DFT results

compound & symmetry & system & functional & remark & result & measured \\
\hline
Lu₄P₃Sb & Cmmm & - & PBEsol & - & incompressibility 87 GPa & - \\
NbGa$_{3}$ & I4/mmm, tetragonal & - & HSEsol & - & DOS within ~0.2 eV of E$_{F}$ 0.097 states/eV per atom & - \\
MgCd$_{2}$S$_{3}$ & Cmc2$_{1}$, orthorhombic & - & r²SCAN & - & calculated lowest direct bandgap 2.404 eV & - \\
zinc-blende CdSe & F$\bar{4}$3m, cubic & -1% (110) biaxial strain & HSE06 & - & calculated bandgap 1.5 eV & unstrained CdSe (sphalerite, F-43m): band gap 1.7 eV (300 K, direct) \\
TaNbVSi$_{6}$ & P2, monoclinic & - & r²SCAN & - & electron-phonon mass enhancement parameter λ 0.367; electron mean free path λ (300 K) 6.701 nm & - \\
In$_{6}$P$_{5}$Sb & C222, orthorhombic & - & PBEsol & - & ΔH$_{f}$ -0.2 eV per atom & - \\
BaAu$_{2}$SnTe$_{2}$Se$_{2}$ & C2, monoclinic & - & r²SCAN & without LO-TO splitting & highest-frequency Γ mode without LO–TO splitting 217 cm-1 & - \\
ordered Hf$_{0.5}$Ti$_{0.5}$B$_{2}$ & Immm, orthorhombic & - & LDA & - & DOS within ~0.2 eV of E$_{F}$ 0.130 states/eV per atom & - \\
WMoN & Imma, orthorhombic & - & PBEsol & - & room-temperature resistivity 38 uOhm cm & - \\
K2NiF4-type Ca$_{2}$SiO$_{4}$ & I4/mmm, tetragonal & +2% (100) biaxial strain & HSE06 & - & wavenumber of the lowest-lying optical phonon at the Brillouin zone centre (negative if imaginary) 186.2 cm-1 & - \\
EuMgZnAl & F$\bar{4}$3m, cubic & under an applied pressure of 1.5 GPa & PBEsol & without LO-TO splitting & highest-frequency Γ mode without LO–TO splitting 253 cm-1 & - \\
Ba$_{2}$CaH$_{6}$ & Fm$\bar{3}$m, cubic & - & vdW-DF3-opt2 & - & atomic volume 17 Å^3/atom & - \\